First-principles data

We ran r2SCAN on GeS4Sc2 in Fd-3m and found that its volumetric mass density is 3.07 g cm⁻³, its energy relative to competing phases is 84 meV atom⁻¹ and its cohesive energy per atom is 4.95 eV atom⁻¹.

When Se4Ta3 in P6_3/m is calculated with r2SCAN, the net magnetic moment μ is 0.00 Bohr magnetons per atom.

When a (11-21)-oriented Ba2Ir surface in P6_3/mmc is calculated with r2SCAN+rVV10, the surface energy per unit area is 0.25 J m-2.

When trirutile magnesium antimonate is calculated with the study of doping limits (r2SCAN, against HSE06's band edges), the p-type Fermi-level pinning energy above the valence-band maximum is 1.17 eV and the n-type pinning energy below the CBM is -1.11 eV.

When nickel metasilicate (NiSiO3) in R-3 is calculated with HSE06, the theoretical band-gap energy is 5.31 eV.

When CoNi3Pt8 in P-3m1 is calculated with r2SCAN, the bulk modulus is 233 GPa.

We ran G0W0 with spin-orbit coupling on Sb4Se5Te in Cm and found that its theoretical band-gap energy is 0.74 eV.

When (NO2)IrF6 in Cmmm is calculated with r2SCAN+rVV10, the maximum on-site magnetic moment is 0.88 μB, the magnetization is 0.00 T and the FM stabilisation energy against the most favourable competing order is -1 meV per magnetic atom.

When BC2MoNb2 in Cmcm is calculated with r2SCAN, the net magnetic moment μ is 0.00 Bohr magnetons per atom.

When the (0001) face of zinc orthoperiodate (Zn5I2O12) in P312 is calculated with r2SCAN, the ionization potential (IP) is 6.99 eV.

When PS4Zr3 in R-3m is calculated with r2SCAN, the E_form is -1.72 eV atom⁻¹.

When Hf5Pd16ScSi7 in I4mm is calculated with r2SCAN, the E_form is -0.82 eV atom⁻¹.

We ran HSE06 on ZnN4H8Cl2 in C2/m and found that its theoretical band-gap energy is 6.38 eV.

We ran r2SCAN on Bi3O6Y in Im-3m and found that its E_form is -1.83 eV atom⁻¹.

We ran r2SCAN on BiO3Rb3 in P2_13 and found that its volumetric mass density is 5.03 g cm⁻³, its energy relative to competing phases is -98 meV atom⁻¹ and its cohesive energy per atom is 3.34 eV atom⁻¹.

When a (0001)-oriented CuGa4Rh2 surface in R-3m is calculated with r2SCAN, the surface energy per unit area is 1.28 J m-2.